DFT results

compound  symmetry  case  functional  remark  result  experiment
tetragonal ordered W0.5Mo0.5GeSi  P4mm, no. 99  neutral missing Si atom (VSi) (next to 5 Ge, 4 Mo and 1 W), 24-atom cell, from the pure elements  optB88-vdW  doubtful: it includes the strain energy of another functional's geometry  E_f 1.3 eV  -
SnSi2Ge3  P3m1  Al substituting for Sn (site 1 of 2), 1 in 8  PBEsol0  -  calculated energy of the lowest unoccupied state relative to the highest occupied state 0.000 eV  -
cubic potassium tantalum oxide (KTaO3)  Pm-3m, no. 221  neutral missing Ta atom (VTa), 40-atom cell, from the pure elements  LAK  doubtful: it includes the strain energy of another functional's geometry  E_f 19.8 eV  -
t-hafnium dioxide  -  (100)-oriented surface, 7.2 Å film  PBE  -  surface energy per unit area 1.0 J m-2  -
cubic Si7C  P-43m, no. 215  neutral antisite C on the Si sublattice (CSi) (next to 1 C), 32-atom cell  PBE  -  average outward relaxation of the first-neighbor shell around the defect -0.322 Å; max. displacement of host atoms 0.322 Å  -
InAlBi2  Amm2  -  r2SCAN  -  DOS within ~0.2 eV of E_F 0.362 states/eV per atom; mean Fermi speed 9.039 10⁵ m/s  -
hexagonal NbMoN2  P-6m2, no. 187  In substitutional on Mo (InMo), 1 in 9  PBEsol  -  a 2.939 Å; c-axis lattice parameter 5.494 Å; avg. dopant–NN distance (6 neighbors) 2.274 Å; per-atom volume change ΔV/V_0 1.403 %  -
trigonal AlB3N4  P3m1, no. 156  (11-20)-oriented surface, 6.8 Å film  PBE+D3  -  VBM depth below vacuum 5.4 eV  -
rhombohedral cobalt aluminide (CoAl)  R-3m, no. 166  Ga substitutional on Co (GaCo), 1 in 16  PBEsol  -  substitution energy 0.4 eV  -
L12 MnNi3  Pm-3m, no. 221  (111)-oriented surface, 4.1 Å film  PBE  -  work function 4.7 eV  -
trigonal ScIn3Al2N6  P3m1, no. 156  neutral missing N atom (VN) (next to 3 Al and 1 In), 36-atom cell  PBE  doubtful  net spin magnetisation per cell 0.125 Bohr magnetons; largest atomic spin magnetic moment 0.006 Bohr magnetons  -
tetragonal WGeSi  I4mm, no. 107  (100)-oriented surface, 4.9 Å film  PBE  -  surface energy per unit area 2.1 J m-2  -
Ba3CaRu2O9  P-3m1  neutral Ru vacancy, 30-atom cell  PBEsol  -  DOS within ~0.4 eV of E_F 0.629 states/eV per atom  -
rhombohedral HfTaSi2  R-3m, no. 166  (11-20)-oriented surface, 5.5 Å film  PBEsol  -  surface energy per unit area 2.1 J m-2  -
monoclinic ordered In0.25Al0.75As  Cm, no. 8  (010)-oriented surface, 10.2 Å film  HSE06@PBE  -  calculated direct gap E_g,dir 2.286 eV  -
Sc2SeTe2  -  2D sheet  PBE  doubtful  VBM depth below vacuum 5.4 eV  -
tetragonal CaNi2Si2  I4/mmm, no. 139  (100)-oriented surface, 5.9 Å film  PBEsol  -  surface energy per unit area 1.6 J m-2  -
face-centered cubic cobalt  -  (001)-oriented surface, 8.8 Å film  PBE  -  surface energy per unit area 2.5 J m-2  Co (Fm-3m): mean surface energy = 2.282 J/m² (high temperature, near melting point)
WPBr  R3m  sheet, 5 layers  PBE+D3(BJ)  -  average nearest-neighbour interatomic distance 2.498 Å; vertical distance between the top and bottom atoms 28.10 Å; average layer spacing d_avg 6.162 Å  -
Ni3Fe  -  (111) film, about 8 Å thick, with Pd for the outermost Ni  AM05  -  magnetic moment 1.1 μB per atom  -
hexagonal close-packed rhenium  -  (11-20)-oriented surface, 5.5 Å film  r2SCAN  -  work function 4.7 eV  work function = 5.08 eV (single crystal, (11-20) face, clean surface, field emission)
NiCu  -  film, in (101) orientation,, about 8 Å thick ({111} on the underlying cubic axes), with Ru for the outermost Cu  LDA  -  average nearest-neighbour interatomic distance 2.433 Å; vertical distance between the top and bottom atoms 6.892 Å; nearest-neighbor distance between a substituted site and the rest of the film 2.450 Å  -
epsilon-InSe  P-6m2  -  PET-MAD-S 1.6+D3(BJ) (machine-learned potential)  -  E_f -0.7 eV/atom  InSe (phase not stated): formation enthalpy = -118 kJ/mol (powder, 298.15 K, uncertainty 13 kJ/mol, auxiliary data not documented, oxygen combustion calorimetry)
monoclinic Mg6S2Se3Te  Pm, no. 6  -  LDA  -  directionally averaged hole effective mass (harmonic mean) 0.489 mₑ  -